Calculated properties

cubic cobalt disilicide (space group Fm-3m), unsupported (100) film with a thickness of 3.1 nm, made, 23 atomic layers, symmetric Si termination; r²SCAN; geometry-optimised interlayer separation (layers 1 and 2 from the top): 1.296 angstrom; geometry-optimised interlayer separation (layers 2 and 3 from the top): 1.334 angstrom; geometry-optimised interlayer separation (layers 3 and 4 from the top): 1.315 angstrom
cubic iridium (space group Fm-3m), unsupported (100) film with a thickness of 1.16 nm, made, 6-atomic-layer slab, ordered H adsorption on the top side at a coverage of 6.7 × 10¹⁴ atoms/cm²; r²SCAN; geometry-optimised interlayer separation (layers 1 and 2 from the top): 1.844 angstrom; geometry-optimised interlayer separation (layers 2 and 3 from the top): 1.934 angstrom; geometry-optimised interlayer separation (layers 3 and 4 from the top): 1.937 angstrom
orthorhombic nickel monosilicide (space group Pnma), unsupported (010) film with a thickness of 0.67 nm, made, 4 monolayers; r²SCAN; geometry-optimised interlayer separation (layers 1 and 2 from the top): 1.564 angstrom; geometry-optimised interlayer separation (layers 2 and 3 from the top): 1.677 angstrom; geometry-optimised interlayer separation (layers 3 and 4 from the top): 1.564 angstrom
NiAl (space group Pm-3m), free-standing 1.29 nm thick (100) film, 9 atomic layers, both faces Al-terminated; r²SCAN; geometry-optimised interlayer separation (layers 1 and 2 from the top): 1.326 angstrom; geometry-optimised interlayer separation (layers 2 and 3 from the top): 1.489 angstrom; geometry-optimised interlayer separation (layers 3 and 4 from the top): 1.450 angstrom
tetragonal niobium monoarsenide (space group I4_1md), unsupported (112) film with a thickness of 0.68 nm, made, 6-atomic-layer slab, asymmetrically terminated, topmost layer Nb; r²SCAN (remark: magnetic here, unlike the bulk, perhaps spuriously); signed vertical separation of layers 1 and 2 from the top after relaxation (negative: layers swapped): -0.045 angstrom; geometry-optimised interlayer separation (layers 2 and 3 from the top): 2.073 angstrom; geometry-optimised interlayer separation (layers 3 and 4 from the top): 0.451 angstrom
tetragonal tungsten silicide (space group I4/mmm), unsupported (101) film with a thickness of 2.97 nm, made, 30-atomic-layer slab, Si-terminated on both sides, unrelaxed spacing of 0.99 Å to the subsurface W layer; r²SCAN; geometry-optimised interlayer separation (layers 1 and 2 from the top): 0.963 angstrom; geometry-optimised interlayer separation (layers 2 and 3 from the top): 0.863 angstrom; geometry-optimised interlayer separation (layers 3 and 4 from the top): 1.016 angstrom
cubic metallic silver (space group Fm-3m), unsupported (111) film with a thickness of 1.9 nm, made, 8 monolayers; r²SCAN; geometry-optimised interlayer separation (layers 1 and 2 from the top): 2.349 angstrom; geometry-optimised interlayer separation (layers 2 and 3 from the top): 2.352 angstrom; geometry-optimised interlayer separation (layers 3 and 4 from the top): 2.354 angstrom
Nb (space group Im-3m), free-standing 0.94 nm thick (110) film, 4 atomic layers; r²SCAN; geometry-optimised interlayer separation (layers 1 and 2 from the top): 2.230 angstrom; geometry-optimised interlayer separation (layers 2 and 3 from the top): 2.362 angstrom; geometry-optimised interlayer separation (layers 3 and 4 from the top): 2.230 angstrom
cubic cobalt monoaluminide (space group Pm-3m), unsupported (110) film with a thickness of 0.8 nm, made, 4-atomic-layer slab, ordered O adsorption on the top side at a coverage of 8.9 × 10¹⁴ atoms/cm²; PBEsol; geometry-optimised interlayer separation (layers 1 and 2 from the top): 2.048 angstrom; geometry-optimised interlayer separation (layers 2 and 3 from the top): 1.988 angstrom; geometry-optimised interlayer separation (layers 3 and 4 from the top): 2.011 angstrom
RuAl (space group Pm-3m), free-standing 0.78 nm thick (111) film, 9 atomic layers, both faces Al-terminated, with 6.5 O atoms/nm² adsorbed in an ordered layer on the top face; r²SCAN; geometry-optimised interlayer separation (layers 1 and 2 from the top): 0.665 angstrom; geometry-optimised interlayer separation (layers 2 and 3 from the top): 1.033 angstrom; geometry-optimised interlayer separation (layers 3 and 4 from the top): 0.783 angstrom
cubic intermetallic PtAl (space group P2_13), unsupported (100) film with a thickness of 1.46 nm, made, 12 atomic layers thick, both Al/Pt surface layers 0.92 Å above the subsurface Al/Pt layer as cut; r²SCAN; geometry-optimised interlayer separation (layers 1 and 2 from the top): 0.728 angstrom; geometry-optimised interlayer separation (layers 2 and 3 from the top): 1.620 angstrom; geometry-optimised interlayer separation (layers 3 and 4 from the top): 0.856 angstrom
cubic cobalt metal (space group Fm-3m), unsupported (100) film with a thickness of 0.69 nm, made, 4 monolayers; PBEsol; geometry-optimised interlayer separation (layers 1 and 2 from the top): 1.655 angstrom; geometry-optimised interlayer separation (layers 2 and 3 from the top): 1.772 angstrom; geometry-optimised interlayer separation (layers 3 and 4 from the top): 1.655 angstrom
Al3Sc (space group Pm-3m), free-standing 1.02 nm thick (100) film, 5 atomic layers, both faces Al-terminated, with 6 O atoms/nm² adsorbed in an ordered layer on the top face; r²SCAN; geometry-optimised interlayer separation (layers 1 and 2 from the top): 2.098 angstrom; geometry-optimised interlayer separation (layers 2 and 3 from the top): 2.042 angstrom; geometry-optimised interlayer separation (layers 3 and 4 from the top): 2.062 angstrom
hexagonal elemental ruthenium (space group P6_3/mmc), unsupported (0001) film with a thickness of 1.07 nm, made, 5 monolayers; r²SCAN; geometry-optimised interlayer separation (layers 1 and 2 from the top): 2.056 angstrom; geometry-optimised interlayer separation (layers 2 and 3 from the top): 2.144 angstrom; geometry-optimised interlayer separation (layers 3 and 4 from the top): 2.144 angstrom
cubic intermetallic IrAl (space group Pm-3m), unsupported (110) film with a thickness of 0.64 nm, made, 3-atomic-layer slab, ordered F adsorption on the top side at a coverage of 7.9 × 10¹⁴ atoms/cm²; r²SCAN; geometry-optimised interlayer separation (layers 1 and 2 from the top): 2.129 angstrom; geometry-optimised interlayer separation (layers 2 and 3 from the top): 2.097 angstrom
Ta (space group Im-3m), free-standing 1.81 nm thick (111) film, 19 atomic layers; r²SCAN (remark: magnetic here, unlike the bulk, perhaps spuriously); geometry-optimised interlayer separation (layers 1 and 2 from the top): 0.748 angstrom; geometry-optimised interlayer separation (layers 2 and 3 from the top): 0.781 angstrom; geometry-optimised interlayer separation (layers 3 and 4 from the top): 1.095 angstrom